rSCAN run on hexagonal VMnAlC [P-6m2, No. 187] finished: density of states N(E) averaged over approximately E_F ± 0.4 eV = 0.468 states/eV per atom, spin polarisation in the vicinity of the Fermi level = -10.23 %, largest atomic spin magnetic moment = 2.520 μ_B
SevenNet-l3i5 (machine-learned potential) run on monoclinic Si5C2Ge3 [Cm, No. 8], neutral silicon vacancy defect (VSi) (site 4 of 5), 30-atom cell, from the pure elements (remark: doubtful: it relaxed to a cell whose proportions differ from the given one's by over 8%) finished: ΔE_f = 1.00 eV